Calculated properties

Compound & Symmetry & Case & Theory & Result \\
\hline
theta-Al₂O₃ & - & gallium–nitrogen defect pair (Ga_Al–N_O), q = 0, S = 1/2, Al site (4 O neighbors, d_avg = 1.77 Å) and O site (3 Al neighbors, d_avg = 1.79 Å), point group ~C1 & DFT-HSE06 & total aluminum spin population 0.00 electrons; total gallium spin population 0.00 electrons; total nitrogen spin population 0.86 electrons; total oxygen spin population 0.14 electrons \\
wurtzite AlN & P63mc & interstitial N next to interstitial N, charge +1, spin 1/2, about C1 symmetry & DD-PBE0 on HSE06 geometries & total aluminum spin population 0.07 electrons; total nitrogen spin population 0.93 electrons \\